| crystal | space group | system | theory | remark | generalised configuration coordinate offset ΔQ between the 0 and -1 charge states [amu^½ Å] | maximum ionic displacement between the 0 and -1 charge states [Å] |
|---|---|---|---|---|---|---|
| monoclinic HfO2 | No. 14 | rhenium atom occupying a hafnium lattice site (Re_{Hf}), total spin moment of 3 μB in the 0 charge state and 2 μB in the -1 charge state | r2SCAN | - | 1.56 | 0.15 |
| beta-Si3N4 | P63/m | Pd on Si's site, net spin 2 μB at charge 0 and 3 μB at charge -1 | HISS | the spin is unsure | 1.79 | 0.15 |